DFT results

Calculations on Zr3MnFe8 (space group R3m) with DFT (r2SCAN) yield a net magnetic moment of 1.57 μB per atom.